Relaxed structures from a DFT study of these cases, among others:
- the reaction HCl(g) → HCl(surface, split or whole) on initially bare monoclinic ZrO2(-111), after adsorbing 0.8 HCl per nm²
- the reaction HCl(g) → HCl(surface, split or whole) on initially bare monoclinic ZrO2(-111), after adsorbing 1.5 HCl per nm²
- the removal of one surface atom as H2O(g) on initially bare monoclinic ZrO2(-111), after adsorbing 1.5 HCl per nm²
- the reaction HCl(g) → HCl(surface, split or whole) on initially bare monoclinic ZrO2(-111), after adsorbing 3.0 HCl per nm²
- the removal of one surface atom as H2O(g) on initially bare monoclinic ZrO2(-111), after adsorbing 3.0 HCl per nm²
- the reaction HCl(g) → HCl(surface, split or whole) on initially bare monoclinic ZrO2(-111), after adsorbing 5.3 HCl per nm²
- the removal of one surface atom as ZrCl4(g) on initially bare monoclinic ZrO2(-111), after adsorbing 5.3 HCl per nm²
- the removal of one surface atom as H2O(g) on initially bare monoclinic ZrO2(-111), after adsorbing 5.3 HCl per nm²

They can include metastable forms and reference structures, such as a clean host or a free molecule. Learned potentials proposed many of the starting structures, and made any amorphous part.

The surface at one coverage (ClHO72Zr36), relaxed in r2SCAN+rVV10 with the first 36 atoms held:
110
Lattice="11.9703 0 0 -4.9808 11.1149 0 0 0 28" pbc="T T F"
O 8.003 3.232 2
O 2.352 6.937 2
O -3.298 10.642 2
O 10.682 0.442 2.446
O 5.031 4.147 2.446
O -0.619 7.852 2.446
O 4.436 0.532 2.537
O -1.214 4.237 2.537
O 5.106 7.942 2.537
O 8.232 0.659 2.926
Zr 9.528 2.347 2.899
O 2.582 4.364 2.926
Zr 3.877 6.052 2.899
O -3.069 8.069 2.926
Zr -1.773 9.757 2.899
O 1.8 2.027 3.142
O 8.12 5.732 3.142
O 2.47 9.437 3.142
Zr 3.832 2.599 3.155
Zr -1.819 6.304 3.155
Zr 4.501 10.009 3.155
Zr 6.307 0.128 3.431
Zr 0.589 0.353 3.428
Zr 0.657 3.833 3.431
Zr 6.909 4.058 3.428
Zr 6.976 7.538 3.431
Zr 1.258 7.763 3.428
O 5.876 2.143 3.948
O 0.226 5.848 3.948
O 6.546 9.553 3.948
O -0.562 2.257 4.149
O 5.758 5.962 4.149
O 0.108 9.667 4.149
O 8.593 3.098 4.498
O 2.943 6.803 4.498
O -2.708 10.508 4.498
O 3.773 2.966 5.141
O -1.869 6.685 5.127
O 4.446 10.371 5.136
O 6.697 0.211 5.513
O 1.05 3.917 5.512
O 7.362 7.63 5.51
O 0.247 0.31 5.731
O 6.563 4.015 5.742
O 0.914 7.721 5.739
Zr 5.539 2.078 6.044
Zr 6.209 9.478 6.047
Zr -0.095 5.771 6.054
O 4.251 0.471 6.186
O -1.401 4.177 6.16
O 4.917 7.884 6.197
Zr -0.275 2.299 6.284
Zr 6.042 6.01 6.306
Zr 0.389 9.705 6.301
Zr 8.622 3.625 6.515
Zr 2.961 7.285 6.511
Zr -2.684 11.032 6.505
O 9.745 1.729 6.611
O 4.098 5.428 6.608
O -1.545 9.137 6.642
Zr 8.458 0.148 6.744
Zr -2.853 7.537 6.741
Zr 2.788 3.851 6.782
O 1.778 1.898 7.079
O 8.095 5.609 7.07
O 2.464 9.292 7.082
O 7.301 1.987 7.29
O 1.656 5.69 7.295
O -3.997 9.405 7.292
O -1.151 6.581 7.634
O 4.556 2.928 7.666
O 5.244 10.364 7.655
O -0.245 2.861 8.295
O 6.093 6.563 8.326
O 0.48 10.308 8.325
O 8.926 3.647 8.643
O -2.35 11.064 8.641
O 3.29 7.362 8.662
O 8.119 0.049 8.844
O 2.45 3.789 8.886
O -3.162 7.491 8.86
O 0.816 7.671 9.275
Zr 2.216 9.178 9.262
Zr 1.432 1.895 9.374
Zr 7.7 2.061 9.368
Zr 7.764 5.558 9.374
Zr -3.611 9.484 9.371
Zr 2.066 5.815 9.489
O 0.252 0.199 9.591
Zr 4.547 3.307 9.638
O 6.577 3.856 9.632
Zr -1.124 7.03 9.594
Zr 5.216 10.75 9.629
Zr -0.583 11.008 9.835
O 5.799 1.489 9.942
Zr -1.187 3.602 9.893
O 0.118 5.304 9.879
O 6.477 8.976 9.938
Zr 5.143 7.247 9.968
O 4.094 5.286 10.101
O 3.321 1.738 10.335
O 9.575 1.674 10.251
O -2.332 5.467 10.338
O -1.703 9.13 10.274
O 4.035 9.211 10.289
O 0.337 2.702 10.796
O 6.699 6.375 10.822
O 1.035 10.014 10.894
H 0.968 9.372 11.611
Cl 2.384 7.042 11.736

The surface at one coverage (Cl2H2O72Zr36), relaxed in r2SCAN+rVV10 with the first 36 atoms held:
112
Lattice="11.9703 0 0 -4.9808 11.1149 0 0 0 28" pbc="T T F"
O 8.003 3.232 2
O 2.352 6.937 2
O -3.298 10.642 2
O 10.682 0.442 2.446
O 5.031 4.147 2.446
O -0.619 7.852 2.446
O 4.436 0.532 2.537
O -1.214 4.237 2.537
O 5.106 7.942 2.537
O 8.232 0.659 2.926
Zr 9.528 2.347 2.899
O 2.582 4.364 2.926
Zr 3.877 6.052 2.899
O -3.069 8.069 2.926
Zr -1.773 9.757 2.899
O 1.8 2.027 3.142
O 8.12 5.732 3.142
O 2.47 9.437 3.142
Zr 3.832 2.599 3.155
Zr -1.819 6.304 3.155
Zr 4.501 10.009 3.155
Zr 6.307 0.128 3.431
Zr 0.589 0.353 3.428
Zr 0.657 3.833 3.431
Zr 6.909 4.058 3.428
Zr 6.976 7.538 3.431
Zr 1.258 7.763 3.428
O 5.876 2.143 3.948
O 0.226 5.848 3.948
O 6.546 9.553 3.948
O -0.562 2.257 4.149
O 5.758 5.962 4.149
O 0.108 9.667 4.149
O 8.593 3.098 4.498
O 2.943 6.803 4.498
O -2.708 10.508 4.498
O 3.773 2.984 5.128
O -1.871 6.676 5.126
O 4.445 10.381 5.141
O 6.703 0.213 5.512
O 1.044 3.913 5.513
O 7.364 7.626 5.512
O 0.255 0.324 5.731
O 6.561 4.018 5.739
O 0.915 7.723 5.739
Zr 5.551 2.071 6.049
Zr 6.204 9.488 6.039
O 4.251 0.468 6.142
Zr -0.092 5.772 6.053
O -1.4 4.172 6.19
O 4.921 7.885 6.202
Zr -0.29 2.31 6.302
Zr 6.038 6.015 6.32
Zr 0.409 9.71 6.299
Zr 8.604 3.585 6.496
Zr 2.953 7.316 6.525
Zr -2.668 11.023 6.486
O 9.747 1.734 6.608
O 4.112 5.432 6.633
O -1.543 9.141 6.64
Zr -2.846 7.553 6.728
Zr 8.435 0.147 6.786
Zr 2.796 3.867 6.755
O 1.776 1.898 7.087
O 8.104 5.593 7.077
O 2.471 9.309 7.085
O 7.311 1.989 7.294
O 1.664 5.694 7.289
O -3.996 9.415 7.283
O 4.484 2.863 7.626
O -1.141 6.595 7.621
O 5.265 10.388 7.651
O 0.475 10.348 8.287
O -0.206 2.85 8.359
O 6.134 6.617 8.353
O 8.98 3.665 8.646
O -2.373 11.089 8.623
O 3.329 7.347 8.656
O -3.174 7.476 8.833
O 8.12 0.098 8.889
O 2.455 3.78 8.886
O 6.521 3.93 9.218
O 0.848 7.633 9.241
Zr 1.554 1.802 9.258
Zr 7.839 5.494 9.255
Zr 2.124 9.26 9.396
Zr -3.593 9.473 9.361
Zr 7.728 2.101 9.487
Zr 2.071 5.805 9.483
Zr 4.561 3.327 9.577
Zr -1.095 7.071 9.573
Zr 5.254 10.746 9.614
O 0.318 0.198 9.741
Zr -1.255 3.622 9.888
O 0.151 5.261 9.922
Zr 5.04 7.306 9.895
O 6.499 8.918 9.932
Zr -0.477 11.002 9.894
O 5.814 1.595 9.961
O 9.79 1.621 10.11
O 4.144 5.287 10.076
O -2.286 5.514 10.244
O -1.71 9.1 10.218
O 3.318 1.741 10.331
O 4.057 9.223 10.265
O 0.997 10.052 10.8
O 0.405 2.695 10.934
O 6.712 6.324 10.908
H 0.2 2.018 11.586
H 6.658 5.694 11.637
Cl 8.118 3.392 11.71
Cl 2.557 7.059 11.68

The surface at one coverage (Cl2H2O72Zr36), relaxed in r2SCAN+rVV10 with the first 36 atoms held:
112
Lattice="11.9703 0 0 -4.9808 11.1149 0 0 0 28" pbc="T T F"
O 8.003 3.232 2
O 2.352 6.937 2
O -3.298 10.642 2
O 10.682 0.442 2.446
O 5.031 4.147 2.446
O -0.619 7.852 2.446
O 4.436 0.532 2.537
O -1.214 4.237 2.537
O 5.106 7.942 2.537
O 8.232 0.659 2.926
Zr 9.528 2.347 2.899
O 2.582 4.364 2.926
Zr 3.877 6.052 2.899
O -3.069 8.069 2.926
Zr -1.773 9.757 2.899
O 1.8 2.027 3.142
O 8.12 5.732 3.142
O 2.47 9.437 3.142
Zr 3.832 2.599 3.155
Zr -1.819 6.304 3.155
Zr 4.501 10.009 3.155
Zr 6.307 0.128 3.431
Zr 0.589 0.353 3.428
Zr 0.657 3.833 3.431
Zr 6.909 4.058 3.428
Zr 6.976 7.538 3.431
Zr 1.258 7.763 3.428
O 5.876 2.143 3.948
O 0.226 5.848 3.948
O 6.546 9.553 3.948
O -0.562 2.257 4.149
O 5.758 5.962 4.149
O 0.108 9.667 4.149
O 8.593 3.098 4.498
O 2.943 6.803 4.498
O -2.708 10.508 4.498
O 3.781 2.98 5.125
O -1.879 6.669 5.138
O 4.446 10.393 5.13
O 6.697 0.216 5.51
O 1.043 3.92 5.513
O 7.37 7.617 5.514
O 0.244 0.317 5.742
O 6.569 4.022 5.734
O 0.916 7.726 5.735
Zr -0.113 5.781 6.041
Zr 5.553 2.064 6.052
Zr 6.221 9.484 6.05
O 4.247 0.472 6.165
O -1.4 4.173 6.199
O 4.921 7.877 6.159
Zr -0.279 2.307 6.318
Zr 6.044 6.007 6.297
Zr 0.393 9.723 6.304
Zr 8.609 3.584 6.5
Zr 2.967 7.337 6.503
Zr -2.687 11.002 6.507
O 9.761 1.726 6.636
O 4.109 5.438 6.64
O -1.55 9.14 6.606
Zr 2.806 3.852 6.73
Zr 8.436 0.143 6.766
Zr -2.855 7.575 6.771
O 1.788 1.895 7.081
O 8.119 5.59 7.089
O 2.442 9.317 7.081
O 7.313 1.995 7.291
O 1.656 5.705 7.288
O -3.99 9.398 7.288
O 4.512 2.893 7.621
O -1.081 6.654 7.646
O 5.162 10.28 7.632
O 6.136 6.627 8.318
O 0.44 10.303 8.319
O -0.178 2.913 8.356
O 3.32 7.356 8.627
O -2.342 11.073 8.646
O 8.976 3.664 8.657
O 2.491 3.776 8.845
O 8.122 0.105 8.888
O -3.203 7.48 8.872
O 6.502 3.973 9.242
O 0.19 0.22 9.259
Zr 1.55 1.767 9.263
Zr 7.869 5.502 9.259
Zr 2.059 5.766 9.369
Zr 2.105 9.311 9.377
Zr 7.714 2.11 9.489
Zr -3.575 9.508 9.479
Zr 4.556 3.354 9.574
Zr -1.064 7.041 9.609
O 0.962 7.58 9.595
Zr 5.223 10.739 9.584
Zr 5.072 7.337 9.824
O 5.802 1.62 9.924
Zr -1.242 3.583 9.899
O 6.468 8.956 9.93
O 0.195 5.205 9.975
Zr -0.525 10.989 9.96
O 9.784 1.611 10.111
O -1.544 8.999 10.069
O 3.369 1.811 10.269
O 3.966 5.426 10.258
O -2.266 5.492 10.259
O 3.994 9.154 10.318
O 1.039 10.112 10.818
O 0.408 2.601 10.917
O 6.69 6.336 10.883
H 0.344 1.956 11.632
H 6.627 5.713 11.616
Cl 8.089 3.378 11.718
Cl -3.188 10.754 11.72

The surface at one coverage (Cl4H4O72Zr36), relaxed in r2SCAN+rVV10 with the first 36 atoms held:
116
Lattice="11.9703 0 0 -4.9808 11.1149 0 0 0 28" pbc="T T F"
O 8.003 3.232 2
O 2.352 6.937 2
O -3.298 10.642 2
O 10.682 0.442 2.446
O 5.031 4.147 2.446
O -0.619 7.852 2.446
O 4.436 0.532 2.537
O -1.214 4.237 2.537
O 5.106 7.942 2.537
O 8.232 0.659 2.926
Zr 9.528 2.347 2.899
O 2.582 4.364 2.926
Zr 3.877 6.052 2.899
O -3.069 8.069 2.926
Zr -1.773 9.757 2.899
O 1.8 2.027 3.142
O 8.12 5.732 3.142
O 2.47 9.437 3.142
Zr 3.832 2.599 3.155
Zr -1.819 6.304 3.155
Zr 4.501 10.009 3.155
Zr 6.307 0.128 3.431
Zr 0.589 0.353 3.428
Zr 0.657 3.833 3.431
Zr 6.909 4.058 3.428
Zr 6.976 7.538 3.431
Zr 1.258 7.763 3.428
O 5.876 2.143 3.948
O 0.226 5.848 3.948
O 6.546 9.553 3.948
O -0.562 2.257 4.149
O 5.758 5.962 4.149
O 0.108 9.667 4.149
O 8.593 3.098 4.498
O 2.943 6.803 4.498
O -2.708 10.508 4.498
O 3.776 2.986 5.142
O -1.875 6.682 5.122
O 4.446 10.401 5.12
O 6.693 0.223 5.516
O 1.062 3.912 5.522
O 7.366 7.614 5.504
O 0.253 0.328 5.742
O 6.573 4.029 5.731
O 0.915 7.732 5.733
Zr -0.087 5.771 6.041
Zr 6.223 9.479 6.036
Zr 5.531 2.095 6.079
O 4.245 0.465 6.17
O -1.394 4.169 6.159
O 4.916 7.883 6.15
Zr -0.266 2.321 6.33
Zr 6.037 6.018 6.304
Zr 0.388 9.732 6.306
Zr 8.619 3.606 6.483
Zr 2.957 7.317 6.49
Zr -2.692 11.007 6.497
O 9.767 1.735 6.639
O 4.11 5.456 6.635
O -1.533 9.135 6.644
Zr 8.441 0.162 6.733
Zr -2.86 7.561 6.74
Zr 2.829 3.855 6.799
O 1.806 1.894 7.109
O 8.1 5.598 7.088
O 2.434 9.33 7.074
O 7.332 2.008 7.304
O 1.674 5.704 7.285
O -3.993 9.392 7.267
O -1.159 6.572 7.6
O 5.158 10.271 7.6
O 4.551 2.916 7.663
O 6.153 6.659 8.332
O -0.163 2.95 8.358
O 0.496 10.412 8.369
O 9.019 3.697 8.628
O 3.326 7.441 8.616
O -2.323 11.025 8.617
O 8.12 0.091 8.861
O 2.465 3.806 8.924
O -3.185 7.505 8.856
O 0.226 0.218 9.175
O 0.865 7.666 9.156
Zr 1.565 1.785 9.269
O 6.567 3.886 9.297
Zr 7.84 5.507 9.266
Zr 2.214 9.226 9.263
Zr 7.867 2.104 9.433
Zr 2.051 5.845 9.443
Zr -3.592 9.498 9.448
Zr -1.078 7.06 9.533
Zr 5.27 10.75 9.528
Zr 4.57 3.476 9.722
Zr -1.228 3.659 9.912
Zr 5.062 7.351 9.866
Zr -0.636 10.926 9.902
O 9.844 1.606 9.971
O 0.159 5.293 9.958
O 4.097 5.442 9.967
O 6.504 8.968 9.967
O 3.472 1.738 10.1
O -1.539 9.019 10.104
O -2.288 5.536 10.226
O 6.003 1.459 10.277
O 4.046 9.226 10.252
O 0.429 2.646 10.892
O 6.645 6.281 10.9
O 1.034 9.959 10.92
H 5.909 1.77 11.204
H 6.408 5.587 11.54
H 1.009 9.309 11.633
Cl -3.133 10.882 11.637
H 0.466 2.168 11.727
Cl 8.469 3.329 11.671
Cl 2.406 7.107 11.674
Cl 4.995 3.54 12.208

The surface at one coverage (Cl4H4O72Zr36), relaxed in r2SCAN+rVV10 with the first 36 atoms held:
116
Lattice="11.9703 0 0 -4.9808 11.1149 0 0 0 28" pbc="T T F"
O 8.003 3.232 2
O 2.352 6.937 2
O -3.298 10.642 2
O 10.682 0.442 2.446
O 5.031 4.147 2.446
O -0.619 7.852 2.446
O 4.436 0.532 2.537
O -1.214 4.237 2.537
O 5.106 7.942 2.537
O 8.232 0.659 2.926
Zr 9.528 2.347 2.899
O 2.582 4.364 2.926
Zr 3.877 6.052 2.899
O -3.069 8.069 2.926
Zr -1.773 9.757 2.899
O 1.8 2.027 3.142
O 8.12 5.732 3.142
O 2.47 9.437 3.142
Zr 3.832 2.599 3.155
Zr -1.819 6.304 3.155
Zr 4.501 10.009 3.155
Zr 6.307 0.128 3.431
Zr 0.589 0.353 3.428
Zr 0.657 3.833 3.431
Zr 6.909 4.058 3.428
Zr 6.976 7.538 3.431
Zr 1.258 7.763 3.428
O 5.876 2.143 3.948
O 0.226 5.848 3.948
O 6.546 9.553 3.948
O -0.562 2.257 4.149
O 5.758 5.962 4.149
O 0.108 9.667 4.149
O 8.593 3.098 4.498
O 2.943 6.803 4.498
O -2.708 10.508 4.498
O 3.773 2.984 5.133
O -1.875 6.681 5.129
O 4.442 10.386 5.122
O 6.691 0.212 5.51
O 1.055 3.914 5.516
O 7.366 7.612 5.514
O 0.251 0.321 5.735
O 6.571 4.035 5.734
O 0.914 7.725 5.735
Zr -0.098 5.77 6.049
Zr 6.222 9.483 6.044
Zr 5.536 2.085 6.067
O 4.247 0.466 6.183
O -1.399 4.169 6.169
O 4.926 7.875 6.196
Zr -0.268 2.314 6.305
Zr 6.038 6.02 6.323
Zr 0.393 9.725 6.305
Zr 8.612 3.583 6.487
Zr 2.953 7.303 6.489
Zr -2.69 11.001 6.498
O 9.768 1.732 6.622
O 4.109 5.451 6.627
O -1.537 9.136 6.623
Zr 8.438 0.167 6.742
Zr -2.849 7.572 6.75
Zr 2.817 3.858 6.783
O 1.8 1.891 7.09
O 8.111 5.593 7.088
O 2.451 9.312 7.071
O 7.319 2.005 7.277
O 1.67 5.7 7.293
O -3.984 9.396 7.277
O 4.534 2.921 7.641
O -1.15 6.581 7.624
O 5.167 10.303 7.597
O -0.163 2.952 8.331
O 0.483 10.325 8.343
O 6.141 6.591 8.406
O 8.985 3.663 8.639
O 3.314 7.411 8.627
O -2.313 11.053 8.635
O 8.114 0.092 8.855
O 2.466 3.787 8.903
O -3.185 7.486 8.874
O 0.221 0.223 9.196
Zr 7.888 5.475 9.213
O 0.868 7.637 9.229
Zr 2.188 9.219 9.247
Zr 1.553 1.784 9.254
O 6.567 3.935 9.33
Zr 7.721 2.078 9.489
Zr 2.059 5.809 9.469
Zr -3.582 9.497 9.476
Zr 5.253 10.771 9.535
Zr -1.082 7.046 9.574
Zr 4.573 3.365 9.672
O 5.826 1.516 9.916
Zr -1.228 3.6 9.87
Zr 5.003 7.37 9.877
O 6.472 8.966 9.907
Zr -0.583 11.019 9.885
O 9.819 1.625 10.033
O 0.169 5.261 9.975
O 4.108 5.384 10.029
O -1.523 9.014 10.094
O 3.367 1.758 10.232
O 4.024 9.235 10.24
O -2.297 5.46 10.264
O 0.408 2.614 10.895
O 1.066 10.036 10.904
Cl 6.776 6.369 11.483
H 0.362 2.004 11.642
Cl 2.488 7.096 11.7
H 1.032 9.428 11.652
Cl -3.231 10.757 11.705
Cl 8.108 3.008 11.862
O 5.09 3.577 11.893
H 6.008 3.275 12.076
H 5.109 4.526 12.088

The surface at one coverage (Cl7H7O72Zr36), relaxed in r2SCAN+rVV10 with the first 36 atoms held:
122
Lattice="11.9703 0 0 -4.9808 11.1149 0 0 0 28" pbc="T T F"
O 8.003 3.232 2
O 2.352 6.937 2
O -3.298 10.642 2
O 10.682 0.442 2.446
O 5.031 4.147 2.446
O -0.619 7.852 2.446
O 4.436 0.532 2.537
O -1.214 4.237 2.537
O 5.106 7.942 2.537
O 8.232 0.659 2.926
Zr 9.528 2.347 2.899
O 2.582 4.364 2.926
Zr 3.877 6.052 2.899
O -3.069 8.069 2.926
Zr -1.773 9.757 2.899
O 1.8 2.027 3.142
O 8.12 5.732 3.142
O 2.47 9.437 3.142
Zr 3.832 2.599 3.155
Zr -1.819 6.304 3.155
Zr 4.501 10.009 3.155
Zr 6.307 0.128 3.431
Zr 0.589 0.353 3.428
Zr 0.657 3.833 3.431
Zr 6.909 4.058 3.428
Zr 6.976 7.538 3.431
Zr 1.258 7.763 3.428
O 5.876 2.143 3.948
O 0.226 5.848 3.948
O 6.546 9.553 3.948
O -0.562 2.257 4.149
O 5.758 5.962 4.149
O 0.108 9.667 4.149
O 8.593 3.098 4.498
O 2.943 6.803 4.498
O -2.708 10.508 4.498
O 3.768 2.968 5.124
O -1.882 6.675 5.135
O 4.439 10.383 5.132
O 6.695 0.211 5.516
O 1.041 3.9 5.517
O 7.374 7.606 5.524
O 0.253 0.312 5.733
O 6.574 4.033 5.738
O 0.917 7.738 5.741
Zr 5.541 2.078 6.062
Zr -0.117 5.784 6.071
Zr 6.209 9.486 6.063
O 4.249 0.463 6.211
O -1.398 4.16 6.212
O 4.926 7.878 6.204
Zr -0.275 2.301 6.28
Zr 6.044 6.027 6.318
Zr 0.406 9.735 6.321
Zr 8.606 3.567 6.486
Zr 2.952 7.308 6.474
Zr -2.68 10.966 6.492
O 9.758 1.735 6.589
O 4.105 5.449 6.584
O -1.54 9.132 6.612
Zr 2.82 3.873 6.746
Zr 8.466 0.16 6.779
Zr -2.819 7.554 6.782
O 1.797 1.863 7.07
O 8.12 5.582 7.108
O 2.468 9.326 7.078
O 7.303 1.993 7.281
O 1.668 5.7 7.263
O -3.992 9.39 7.298
O 4.514 2.929 7.618
O -1.147 6.576 7.646
O 5.212 10.347 7.63
O -0.213 2.812 8.362
O 6.131 6.557 8.39
O 0.459 10.253 8.366
O 8.957 3.587 8.649
O 3.273 7.362 8.585
O -2.347 11.012 8.678
O 8.185 0.155 8.92
O 2.413 3.776 8.854
O -3.125 7.513 8.937
Zr 1.54 1.756 9.163
Zr 7.827 5.476 9.202
Zr 2.13 9.176 9.227
O 6.529 3.938 9.35
O 0.841 7.6 9.287
O 0.221 0.212 9.43
Zr 2.066 5.801 9.428
Zr 7.648 2.106 9.511
Zr -3.673 9.482 9.477
Zr 4.511 3.377 9.639
Zr -1.083 6.984 9.736
Zr 5.222 10.672 9.681
O 5.757 1.547 9.79
Zr -1.229 3.697 9.825
O 0.132 5.214 9.813
O 6.405 8.894 9.777
O 4.111 5.345 9.89
Zr 4.946 7.315 9.891
Zr 4.432 0.017 9.958
O 3.279 1.78 10.195
O -2.354 5.392 10.224
O 3.97 9.146 10.156
O 9.804 1.71 10.26
O -1.588 9.139 10.272
O 1.148 10.071 10.834
H 9.866 1.547 11.226
H -1.458 8.925 11.228
Cl 0.497 2.694 11.428
Cl 6.759 6.345 11.442
Cl 2.705 6.999 11.636
O -3.702 9.889 11.664
H 1.156 9.789 11.756
Cl 7.834 2.865 11.924
O 4.779 3.294 11.903
H -4.569 10.2 12.035
H 5.708 3.388 12.193
Cl -0.798 7.194 12.215
H -2.97 10.319 12.159
H 4.473 2.44 12.263
Cl 5.481 10.796 12.262
Cl 3.949 0.087 12.5

The surface at one coverage (Cl9H9O72Zr36), relaxed in r2SCAN+rVV10 with the first 36 atoms held:
126
Lattice="11.9703 0 0 -4.9808 11.1149 0 0 0 28" pbc="T T F"
O 8.003 3.232 2
O 2.352 6.937 2
O -3.298 10.642 2
O 10.682 0.442 2.446
O 5.031 4.147 2.446
O -0.619 7.852 2.446
O 4.436 0.532 2.537
O -1.214 4.237 2.537
O 5.106 7.942 2.537
O 8.232 0.659 2.926
Zr 9.528 2.347 2.899
O 2.582 4.364 2.926
Zr 3.877 6.052 2.899
O -3.069 8.069 2.926
Zr -1.773 9.757 2.899
O 1.8 2.027 3.142
O 8.12 5.732 3.142
O 2.47 9.437 3.142
Zr 3.832 2.599 3.155
Zr -1.819 6.304 3.155
Zr 4.501 10.009 3.155
Zr 6.307 0.128 3.431
Zr 0.589 0.353 3.428
Zr 0.657 3.833 3.431
Zr 6.909 4.058 3.428
Zr 6.976 7.538 3.431
Zr 1.258 7.763 3.428
O 5.876 2.143 3.948
O 0.226 5.848 3.948
O 6.546 9.553 3.948
O -0.562 2.257 4.149
O 5.758 5.962 4.149
O 0.108 9.667 4.149
O 8.593 3.098 4.498
O 2.943 6.803 4.498
O -2.708 10.508 4.498
O 3.762 2.948 5.126
O -1.888 6.653 5.126
O 4.432 10.358 5.126
O 6.69 0.191 5.519
O 1.039 3.896 5.519
O 7.359 7.601 5.519
O 0.254 0.324 5.738
O 6.574 4.029 5.738
O 0.924 7.734 5.738
Zr 5.54 2.077 6.06
Zr -0.11 5.782 6.06
Zr 6.21 9.487 6.06
O 4.259 0.461 6.261
Zr -0.273 2.314 6.324
O -1.391 4.166 6.261
Zr 6.047 6.019 6.324
O 4.929 7.871 6.261
Zr 0.396 9.724 6.324
Zr 8.612 3.56 6.488
Zr 2.961 7.265 6.488
Zr -2.689 10.97 6.488
O 9.748 1.732 6.559
O 4.098 5.437 6.559
O -1.553 9.142 6.559
Zr 8.475 0.158 6.75
Zr 2.825 3.863 6.75
Zr -2.826 7.567 6.75
O 1.808 1.874 7.081
O 8.128 5.579 7.081
O 2.478 9.284 7.081
O 7.301 1.984 7.266
O 1.651 5.689 7.266
O -3.999 9.394 7.266
O 4.555 2.97 7.611
O -1.095 6.675 7.611
O 5.225 10.38 7.611
O -0.251 2.722 8.421
O 6.069 6.427 8.421
O 0.419 10.132 8.421
O 8.929 3.54 8.679
O 3.278 7.245 8.679
O -2.372 10.95 8.679
O 8.157 0.113 8.864
O 2.507 3.818 8.864
O -3.143 7.523 8.864
Zr 1.472 1.732 9.17
Zr 7.792 5.437 9.17
Zr 2.141 9.142 9.17
O 0.217 0.167 9.466
Zr 7.629 2.038 9.474
O 6.537 3.872 9.466
Zr 1.979 5.743 9.474
O 0.887 7.577 9.466
Zr -3.672 9.448 9.474
O 5.708 1.477 9.696
Zr 4.531 3.275 9.668
O 0.058 5.182 9.695
Zr -1.12 6.979 9.668
O 6.378 8.887 9.696
Zr 5.2 10.684 9.668
Zr -1.301 3.69 9.987
Zr 5.019 7.395 9.987
Zr -0.632 11.1 9.987
O 3.284 1.737 10.095
O -2.366 5.442 10.095
O 3.953 9.147 10.095
O 9.705 1.659 10.279
O 4.055 5.364 10.279
O -1.596 9.069 10.279
H 9.826 1.514 11.245
H 4.175 5.219 11.245
H -1.475 8.924 11.245
Cl 0.7 2.666 11.364
Cl 7.02 6.371 11.364
Cl 1.37 10.076 11.364
O 7.478 2.187 11.652
O 1.827 5.892 11.652
O -3.823 9.597 11.652
H 6.601 2.491 12.006
H 0.951 6.196 12.005
H 7.271 9.901 12.005
H 8.188 2.689 12.135
H 2.537 6.393 12.135
H -3.113 10.098 12.135
Cl 4.8 3.359 12.221
Cl -0.85 7.064 12.221
Cl 5.47 10.769 12.221
Cl 9.874 3.696 12.407
Cl 4.223 7.401 12.407
Cl -1.427 11.106 12.407
